LaCePd₆ in P4/mmm by r2SCAN meta-GGA => net spin moment 0.00 μB/atom